DFT results

TM gives Zr₈C₄S (space group #115) an average DOS within approximately ±0.4 eV of the Fermi level of 0.485 states/eV per atom.

LDA predicts that PtCuGaAl (space group #216) has a formation energy of -0.5 eV atom⁻¹.

PET-OMat-S (machine-learned potential) gives Sc₅In₄Ge (space group #123) (-3% (110) biaxial strain) a mean atomic volume of 21 Å^3/atom.

optB88-vdW predicts that Ti₄C₅ (space group #87) has an average DOS within approximately ±0.2 eV of the Fermi level of 0.372 states/eV per atom.

TASK predicts that TlAgMnSnI₆ (space group #146) has a total magnetic moment per atom of 0.5 μB/atom.

LDA predicts that TiRuAl₂ (space group #216) (ε_biax = +2.25% in the (111) plane, all other strains zero) (remark: doubtful: the gap is so narrow that the bands may be inverted) has a directionally averaged hole effective mass (harmonic mean) of 0.635 m₀.

GGA-PBEsol predicts that RbLiCrO₄ (space group #173) has a formation energy of -2.1 eV atom⁻¹.

r2SCAN0 gives LiLuTe₂ (space group #166) a theoretical minimum vertical band gap of 4.106 eV.

MS-PBEl gives YSiGe (space group #187) (ordered, space group P6̄m2, 100% unlike pairs) (remark: doubtful: it includes the strain energy of another functional's geometry) a formation energy of -0.5 eV atom⁻¹.

SCAN predicts that CuSbF6 (space group Fm-3m) (remark: doubtful: it includes the strain energy of another functional's geometry) has a formation energy of -2.1 eV atom⁻¹.

LDA predicts that LiPS (space group #11) has a B0 of 39 GPa.

M06 gives SiClF₃ (chlorotrifluorosilane) (space group #36) (external pressure of 3 GPa) a theoretical minimum vertical band gap of 8.879 eV.

GGA-PBEsol gives CeIr2P2 (space group I4/mmm) a theoretical density of 12.21 g/cm³, an average nearest-neighbor distance of 2.523 Å, an a-axis length of 3.922 Å, a c-axis length of 10.37 Å and a mean Ir-site bond distance (CN = 4) of 2.397 Å.

GGA-PBEsol predicts that BaPbCoGe₂ (space group #107) has a B0 of 75 GPa.

GGA-PBEsol gives Fe2Au5Si (space group Pbam) (remark: not the ground state) a polycrystalline longitudinal sound velocity of 3.516 km s⁻¹, an aggregate shear-wave velocity VS of 1.160 km s⁻¹ and an elastic Debye temperature θD of 157.7 K.

PBEsol+DMFT predicts that CoPdInSb (space group #31) has a long-time d-shell moment in the paramagnet (maximum over sites) of 0.248 μ_B, an instantaneous d-shell moment (maximum over sites) of 1.377 μ_B and a mass enhancement factor of 1.417.

GGA-PBEsol gives SrRu₂O₆ (space group #193) a lowest Γ-point phonon frequency excluding acoustic modes (imaginary reported as negative) of 56.34 cm^-1.

PET-OMat-S (machine-learned potential) gives Zr₄CrN₅ (space group #166) a shear modulus (VRH average) of 134.0 GPa, an E_VRH of 337.2 GPa, a second-order elastic constant C11 of 418.9 GPa, a second-order elastic constant C12 of 145.3 GPa, a second-order elastic constant C13 of 154.6 GPa and a second-order elastic constant C33 of 350.8 GPa.

N12 gives LaBi (lanthanum bismuthide) (space group #123) (fixed LaSb cell) an average DOS within approximately ±0.2 eV of the Fermi level of 0.603 states/eV per atom, a shear modulus (VRH average) of 29.00 GPa, an E_VRH of 77.19 GPa, a second-order elastic constant C11 of 127.5 GPa, a second-order elastic constant C12 of 64.65 GPa and a second-order elastic constant C13 of 45.17 GPa.

PET-OMat-S (machine-learned potential) predicts that BeTl₂PbTe₄ (space group #42) has a mean atomic volume of 33 Å^3/atom.

r²SCAN predicts that B2Al2NP3 (space group P3m1) has a shear modulus (VRH average) of 93.15 GPa, an E_VRH of 227.5 GPa, a second-order elastic constant C11 of 267.3 GPa, a second-order elastic constant C12 of 58.64 GPa, a second-order elastic constant C13 of 51.54 GPa and a second-order elastic constant C33 of 378.4 GPa.

PET-OMat-S (machine-learned potential) gives Zr₃TiSe₈ (space group #44) a highest phonon frequency at q = 0 for the cell used in the calculation of 264.1 cm^-1 and an energy relative to the Cmmm ordering of 0.390 meV per atom.

r2SCAN+D3(BJ) gives beta1-Cu3Al (space group Fm-3m) a theoretical band-gap energy of 0.0 eV.

HSE gives Nb₃Al (triniobium aluminide) (space group #123) (remark: doubtful) a ⟨vF⟩ of 4.591 10⁵ m/s.